Computed values

Q: What does DFT-r2SCAN give for cation-codoped polar orthorhombic Hf0.5Zr0.5O2 containing Y (6.25% of cation sites) and P (6.25% of cation sites) (zero stress, single Hf14Zr14Y2P2O64 SQS, single domain, axis 1 ∥ long axis, axis 3 ∥ P (fluorite reference)) (remark: not checked against measurements)?
A: The stiffness matrix element C11 is 278 GPa, the stiffness matrix element C22 is 316 GPa, the stiffness matrix element C33 is 327 GPa, the stiffness matrix element C23 is 128 GPa, the stiffness matrix element C13 is 102 GPa and the stiffness matrix element C12 is 109 GPa.

Task: estimate the r2SCAN+rVV10 result for (Ca, Zr)-codoped w-GaN with Ca on 16.7% and Zr on 16.7% of cation sites ((0001) growth plane, +2% biaxial strain, one quasi-random Ga32Ca8Zr8N48 simulation cell, free of domain walls) (remark: not checked against measurements).
Answer: stiffness matrix element C11 228 GPa, stiffness matrix element C12 113 GPa, stiffness matrix element C13 102 GPa, stiffness matrix element C33 187 GPa and stiffness matrix element C44 73 GPa

Task: estimate the DFT (LDA) result for polar orthorhombic (Pca21) Hf0.5Zr0.5O2 with S on 1.56% of the anion sites (stress-free, one quasi-random Hf16Zr16O63S cell, single domain, axis 1 the long one and 3 along the polarization as counted from fluorite) (remark: not checked against measurements).
Answer: stiffness matrix element C11 407 GPa, stiffness matrix element C22 391 GPa, stiffness matrix element C33 370 GPa, stiffness matrix element C23 135 GPa, stiffness matrix element C13 128 GPa and stiffness matrix element C12 172 GPa

Q: What does DFT (LDA) give for (In, La)-codoped w-AlN with In on 16.7% and La on 16.7% of cation sites (zero external stress, random alloy modelled by one Al32In8La8N48 SQS, no domain walls) (remark: not checked against measurements)?
A: The stiffness matrix element C11 is 251 GPa, the stiffness matrix element C12 is 124 GPa, the stiffness matrix element C13 is 102 GPa, the stiffness matrix element C33 is 279 GPa and the stiffness matrix element C44 is 67 GPa.

Q: What does DFT-PBEsol give for Pca2_1 ZrO2:(La,Sc) with 3.12% La and 3.12% Sc on the cation sublattice and 1.56% charge-compensating V_O on the O sublattice (zero stress, single Zr30LaScO63 SQS, single domain, axis 1 ∥ long axis, axis 3 ∥ P (fluorite reference)) (remark: not checked against measurements)?
A: The stiffness matrix element C11 is 348 GPa, the stiffness matrix element C22 is 351 GPa, the stiffness matrix element C33 is 349 GPa, the stiffness matrix element C23 is 117 GPa, the stiffness matrix element C13 is 109 GPa and the stiffness matrix element C12 is 138 GPa.

Task: estimate the r2SCAN+rVV10 result for polar o-ZrO2 with 12.5% of the cations replaced by Ga and 3.12% of the O sites left vacant as compensation ((111) thin film under 0% epitaxial strain, equal biaxial, one Zr28Ga4O62 SQS supercell, single-domain, Cartesian 1 along the longest lattice vector of the polar cell, 3 along +P with fluorite as the zero of polarization) (remark: not checked against measurements; the polar phase is strongly distorted).
Answer: stiffness matrix element C11 291 GPa, stiffness matrix element C22 359 GPa, stiffness matrix element C33 368 GPa, stiffness matrix element C23 128 GPa, stiffness matrix element C13 92 GPa and stiffness matrix element C12 129 GPa

Task: estimate the DFT-HSE06 result for polar o-Hf0.75Zr0.25O2 with 6.25% of the cations replaced by Ba and 3.12% of the O sites left vacant as compensation (zero stress, single Hf23Zr7Ba2O62 SQS, single domain, axis 1 ∥ long axis, axis 3 ∥ P (fluorite reference)) (remark: not checked against measurements).
Answer: stiffness matrix element C11 327 GPa, stiffness matrix element C22 339 GPa, stiffness matrix element C33 352 GPa, stiffness matrix element C23 107 GPa, stiffness matrix element C13 92 GPa and stiffness matrix element C12 115 GPa